According to r2SCAN, Mo1 O6 W1 (#160) ((0001) biaxial strain, ε = -0.5%) has an electron effective mass of 0.81 m_e. According to HSE06, Cu1 F6 Rb1 Sc1 (#149) (in the unit cell of RbCuAlF6) has a max. atomic spin moment ms of 0.779 Bohr magnetons. As measured, F4 Tl2 Zn1 (I4/mmm) has a = 4.105, c = 14.1 Å (K2NiF4 type). According to HSE06, F4 Tl2 Zn1 (#139) has an a of 4.151 Å, a c of 14.19 Å, a theoretical density of 7.473 g/cm^3, a mean nearest-neighbour distance of 2.293 Å, a distance from thallium to the closest atom in its first coordination shell of 2.936 Å and a longest Tl bond length in the first coordination shell of 2.998 Å. According to PBEsol, Ag1 Au2 Sb1 (#123) (remark: without LO-TO splitting) has a top zone-centre optical mode of 174 cm-1. At the HSE06+D3 level, CBrF3 (Cmc21) (on the lattice of CClF3) shows a computed bandgap of 6.74 eV. According to BEEF-vdW, Ba3 Ge1 S4 (#123) has an electron effective mass of 0.30 m_e. At the r2SCAN+D3(BJ) level, Ta2GaSe2 (R-3m) shows a cell volume per atom of 19.5 Å³/atom. At the PET-OMAD-S (machine-learned potential) level, As1 Ge1 Zr3 (#63) shows an E_f of -0.84 eV per atom.